When a missing arsenic atom paired with the hydrogen interstitial in ZB gallium arsenide (lowest-energy configuration for each charge state) is calculated with DFT-HSE06, the E_f(strained) − E_f(unstrained) for q = +2 at E_F = E_VBM, hydrostatic ΔV/V_0 = -1.5% is 84 meV, the E_f(strained) − E_f(unstrained) for q = +2 at E_F = E_VBM, hydrostatic ΔV/V_0 = +1.5% is -91 meV, the formation energy relative to the unstrained crystal at -2% biaxial strain in the (001) plane, most stable orientation, defect charge +2, Fermi energy at the valence band edge is 250 meV, the formation energy relative to the unstrained crystal at +2% biaxial strain in the (001) plane, most stable orientation, defect charge +2, Fermi energy at the valence band edge is 105 meV, the formation enthalpy change of the defect in charge state +2 with uniaxial loading along [110] to -1% strain, preferred orientation, Fermi energy at the valence-band edge is 141 meV and the formation enthalpy change of the defect in charge state +2 with uniaxial loading along [110] to +1% strain, preferred orientation, Fermi energy at the valence-band edge is 25 meV.

We ran DFT-HSE06 on the nitrogen interstitial paired with the oxygen interstitial in 4H-silicon carbide [P6₃mc, #186] (4H polytype, charge +2, spin 1/2, about Cs symmetry, nucleus: Si with 4 C at 1.85 to 1.90 Å, 2.77 Å from the atom with the most spin, mean of 2 alike) (remark: the isotropic part lacks core polarization) and found that its ²⁹Si A-tensor principal component of least magnitude is -44.1 MHz, its ²⁹Si hyperfine parameter A_2 (principal values ordered by magnitude) is -44.4 MHz and its largest-magnitude principal component of A(²⁹Si) is -68.5 MHz.

When a 2-atom Au cluster on bare wurtzite ZnO(10-10) (lowest form found, unreacted with the surface) is calculated with DFT-PBEsol (remark: the same calculation in r2SCAN+rVV10 missed its lab check), the energy gain per atom on clustering of isolated adatoms (positive if clustering is favourable) is 0.99 eV, the ΔE for detaching one adatom to infinite separation on the surface is 1.98 eV, the formation energy per atom with respect to bulk metal is 1.21 eV and the E_b/n relative to isolated gas-phase atoms (positive = bound) is 2.52 eV.

We ran rev-vdW-DF2 on SiH adsorbed on Cu(111) and found that its total net Bader charge summed over the adsorbate atoms is 0.27 e, its adsorption-induced work function change at a coverage of one adsorbate per 0.9 nm² is -0.14 eV and its top harmonic vibrational frequency of the adsorbed species is 2086 1/cm.

When an O atom (bonded to 2 Zn at 1.87 to 1.96 Å and 1 In at 2.07 Å; 1.7 Å from the defect's centre; at the interface) at interstitial H (charge +1; 1.7 Å into the amorphous HfO2 from the interface) in a stack of amorphous HfO2 on amorphous InGaZnO4 is calculated with HSE06 ΔSCF (remark: atoms' shifts narrowly missed their lab check; one small model of the interface), the O 1s chemical shift from the average binding energy in the bulk-like region of the amorphous InGaZnO₄ in the absence of the defect is -0.44 eV.

We ran PBEsol ΔSCF on r2SCAN geometries on aluminum incorporated on the zinc sublattice paired with an oxygen self-interstitial in InGaZnO₄ (IGZO) [P2/m, #10] (Ga and Zn ordered in rows, charge -1, on the O site with 2 Ga at 1.89 to 1.90 Å and 2 Zn at 1.99 to 2.34 Å, atom: O with 1 Al at 1.76 Å, 1 Ga at 1.79 Å and 1 Zn at 2.04 Å, part of the defect) (remark: such values missed their lab check) and found that its O 1s binding energy minus its site-averaged value in the defect-free lattice is -1.64 eV.

When an unsupported 8-cation-layer ZrO₂ (100) slab cleaved from the antipolar Pbca phase (indexing cell: 10.1 × 5.3 × 5.1 Å, adsorbates: none) is calculated with one-shot HSE06 on r2SCAN+rVV10 orbitals and geometries (remark: not checked against measurements; the k-mesh can miss a band edge), the E_vac − E_CBM(bulk) averaged over both faces is 2.92 eV.

When one Mn atom on free-standing graphene with a six-atom hole (one ring) whose 6 rim atoms are replaced by N is calculated with RPBE on r2SCAN+rVV10 geometries (remark: the same calculation in r2SCAN+rVV10 missed its lab check), the E_ads at the most favorable site, referenced to the isolated atom, positive for binding is 3.75 eV and the relative energy of the deepest site (zero: adatom on pristine sheet) is -3.98 eV.

When phosphorus incorporated on the oxygen sublattice in monoclinic hafnium oxide [P2₁/c, #14] (threefold-coordinated O site, charge state +5, P relaxed off-site into an interstitial–vacancy-like configuration, free-carrier scattering neglected, defect concentration 1×10²⁰ cm⁻³, directionally averaged) is calculated with HSE06 (partly with r2SCAN force constants) + T-matrix and Boltzmann transport (remark: the same calculation in r2SCAN missed its lab check on dopants that give free carriers; the defect's scattering is probably a little low; the host's anharmonic force constants fit less well than usual), the lattice thermal conductivity κ_L at 200 K is 12.1 W/mK, the lattice thermal conductivity κ_L at 400 K is 7.11 W/mK and the lattice thermal conductivity κ_L at 600 K is 5.24 W/mK.

When the He + Co system (two neutral atoms in free space) (collision: head-on, energy: CM frame, electronic state: lowest found) is calculated with scalar-relativistic ωB97M-V (remark: not checked against measurements), the classical turning point at 1 eV is 1.685 angstrom, the classical turning point at 3 eV is 1.231 angstrom, the classical turning point at 10 eV is 0.970 angstrom, the classical turning point at 30 eV is 0.756 angstrom, the classical turning point at 100 eV is 0.530 angstrom and the classical turning point at 300 eV is 0.3624 angstrom.

When Pca2₁ Hf₀.₅Zr₀.₅O₂ with 3.12% Gd on cation sites and 1.56% F on anion sites (zero pressure, one Zr₁₆Hf₁₅GdO₆₃F SQS) is calculated with r2SCAN+rVV10, the mean Bader charge on Gd atoms is 2.22 e, the mean Bader charge on Hf atoms is 2.73 e, the mean Bader charge on Zr atoms is 2.69 e, the mean Bader charge on O atoms is -1.36 e and the mean Bader charge on F atoms is -0.82 e.

When the reaction HF(g) → HF(surface, split or whole) on F-bearing a-Al₂O₃ + 1.8 HF(ads)/nm² in a rearranged geometry (surface area of 1.11 nm² per cell) is calculated with HSE06//r2SCAN+rVV10 (remark: not checked against measurements; a rebuilt layer, which a real surface needn't reach; one patch of a glass that a learned potential made), the mean reaction energy between zero coverage and this coverage is -1.35 eV and the coverage-averaged reaction energy, 0.9 nm⁻² → this coverage is -1.14 eV.

We ran DFT-PBEsol on arsenic incorporated on the magnesium sublattice in rock-salt magnesium oxide (charge state +1) and found that its onsite force constant Φ_ii of the arsenic atom along any direction is 15.0 eV/Å².

When Al on Si's site next to a vacancy of Si in diamond cubic Si [Fd-3m] (charge -2, spin 1/2, about C2h symmetry, nucleus: Si with 4 Si at 2.34 to 2.37 Å, 2.36 Å from the atom with the most spin, mean of 4 alike) is calculated with PBEsol on HSE06 geometries (remark: the isotropic part lacks core polarization), the ²⁹Si Fermi contact term is -3.75 MHz and the ²⁹Si anisotropic hyperfine parameter b (with A∥ = a + 2b) is -2.60 MHz.

We ran B3LYP-D4/C-PCM with 12 explicit outer waters on the water-solvated [Ti(NH₂O)(OH)₃(H₂O)] complex (roughly octahedral, singlet, ligand bound by 1 O on N and 1 amine N; ligand, in any protonation state: hydroxylamine) and found that its mean bond length from Ti to the ligand's O on N is 1.917 Å, its average distance from titanium to the coordinated amino nitrogen is 2.095 angstrom, its Ti–O(H) bond length (avg.) is 1.850 angstrom, its mean Ti–O(water) bond distance is 2.696 angstrom, its count of donated hydrogen bonds to outer-sphere water is 7 and its total number of HBs accepted from the outer solvating waters is 5.

When the gas-phase reaction HfCp2Me2 + HF → HfCpMe2F + CpH is calculated with ωB97M-V//PBE0-D3(BJ) (remark: not checked against measurements; the barrier from the reactants' complex may be much higher), the ΔH^‡ at 298 K for one step, referenced to isolated reactants is 62.7 kJ mol⁻¹, the one-step Gibbs free energy barrier at 298 K and 1 bar relative to the separated reactants is 102 kJ mol⁻¹, the one-step Gibbs free energy barrier at 500 K and 1 bar relative to the separated reactants is 130 kJ mol⁻¹ and the one-step Gibbs free energy barrier at 700 K and 1 bar relative to the separated reactants is 158 kJ mol⁻¹.